DFT results

* SiC (silicon carbide) (P6_3mc), interstitial He atom at the Si-type core of the Frank partial of vacancy character, 4H polytype, b = 1/4[0001], ξ along ⟨11-20⟩, faulted (0001) plane, lowest-energy core among those searched, 12.3 Å line length per defect: r2SCAN distance from He to its nearest atom (at the core, charge 0) 2.31 Å, Löwdin charge of He (at the core, charge 0) 0.06 e, distance of its best site from the core's centre (charge 0) 0.7 Å, excess Voronoi volume of its best site in the clean core (charge 0) 12.7 %
* Ta (tantalum) (Im-3m), helium interstitial at a screw dislocation with Burgers vector b = 1/2⟨111⟩, b = 1/2⟨111⟩, line direction ⟨111⟩, defect spacing of 8.5 Å along the line: PBEsol distance from He to its nearest atom (in the bulk) 1.99 Å, Löwdin charge of He (in the bulk) 0.26 e